Simulation summary

1. Pd3Nb2S8 (space group P-3m1): r2SCAN+D3(BJ) volume per atom 23.9 Å³ per atom
2. Ti4CdSiC2 (space group P-6m2): PET-OMat-S (machine-learned potential) volume per atom 14.1 Å³ per atom
3. Co2PtPd (space group P4/mmm), spin-unpolarized: r2SCAN volume per atom 12.6 Å³ per atom
4. Ba2IrAuIn4 (space group Amm2): r2SCAN volume per atom 27.6 Å³ per atom
5. C7H9NO2Se (space group P1): HSE06+D3 volume per atom 10.0 Å³ per atom
6. HfGe3O8 (space group P-1), P-1 ordering, 46% unlike pairs: r2SCAN volume per atom 9.9 Å³ per atom
7. Ag6AsPS6 (space group R3): PBEsol volume per atom 20.3 Å³ per atom
8. Au3AgIn3Sb2 (space group C222_1): SevenNet-0 (machine-learned potential) volume per atom 24.9 Å³ per atom